| Compound | Space group | Method | Formation energy [eV/atom] | measured |
|---|---|---|---|---|
| RaCuTe2O7 | Ama2 | r²SCAN+U | -1.60 | - |
| rhombohedral Cs$_{3}$LiPa$_{3}$Se$_{8}$ | No. 166 | r²SCAN+rVV10 | -1.59 | - |
| orthorhombic Zr$_{3}$Rh$_{2}$PdZnIn$_{2}$ | No. 38 | r2SCAN | -0.71 | - |
| cubic LiGdPtSn | No. 216 | r2SCAN | -0.95 | - |
| CoTeS2 | R-3m | r2SCAN | -0.26 | - |
| Ti8C3As2N3 | P-3m1 | r2SCAN | -1.32 | - |
| C10H9BrN2O3 | P-1 | r²SCAN+rVV10 | -0.23 | - |
| Fe3V2W(PO4)6 | R3 | r²SCAN+U | -2.30 | - |
| tetragonal Ca$_{2}$Cu$_{3}$AlSi$_{4}$ | No. 115 | r2SCAN | -0.41 | - |
| Sr2Zn3Si | Fmmm | r2SCAN | -0.35 | - |
| tetragonal Ba$_{2}$In$_{3}$Al$_{4}$Sn | No. 115 | r2SCAN | -0.37 | - |
| cubic Ti$_{6}$ZnIn | No. 200 | r2SCAN | -0.14 | - |
| cubic GdAlO$_{3}$ | No. 221 | r2SCAN | -3.51 | GdAlO3 (perovskite, Pnma): formation enthalpy = -1785 kJ/mol (298 K) |
| orthorhombic Co$_{4}$(SeO$_{3}$)$_{3}$Cl$_{2}$ | No. 62 | r²SCAN+U | -1.12 | - |
| RbAlTi3O8 | Cm | r2SCAN | -3.19 | - |
| BaCa2La | R3m | r2SCAN | 0.06 | - |
| orthorhombic Ba$_{2}$Ag$_{3}$Ge | No. 25 | r2SCAN | -0.35 | - |
| rhombohedral K$_{3}$LiPa$_{3}$Se$_{8}$ | No. 166 | r²SCAN+rVV10 | -1.58 | - |
| hexagonal Ti$_{6}$Sb$_{2}$S | No. 189 | r2SCAN | -0.74 | - |
| Ti3OsSe8 | C2/m | r²SCAN+rVV10 | -0.97 | - |
| trigonal CaPa$_{2}$S$_{6}$ | No. 162 | r²SCAN+rVV10 | -1.88 | - |
| cubic Ti$_{2}$TaMo | No. 216 | r2SCAN | -0.04 | - |
| monoclinic AgCuF$_{4}$ | No. 15 | r²SCAN+U | -1.54 | - |
| orthorhombic K$_{2}$PbInBr$_{5}$ | No. 36 | r²SCAN+rVV10 | -1.33 | - |
| monoclinic Ca$_{3}$Pd$_{4}$Sn$_{7}$ | No. 12 | r2SCAN | -0.62 | - |
| monoclinic FePSe | No. 14 | r2SCAN | -0.39 | - |
| monoclinic RbNpTiO$_{5}$ | No. 15 | r2SCAN | -3.06 | - |
| orthorhombic Y$_{2}$FeRuO$_{7}$ | No. 74 | r²SCAN+U | -2.62 | - |
| monoclinic K$_{3}$PaSn$_{2}$Te$_{6}$ | No. 12 | r²SCAN+rVV10 | -0.94 | - |
| hexagonal CsUS$_{3}$ | No. 194 | r²SCAN+rVV10 | -1.61 | - |
| PdTe2Se4I2 | P-1 | r²SCAN+rVV10 | -0.13 | - |
| tetragonal CaYRhAg | No. 99 | r2SCAN | -0.50 | - |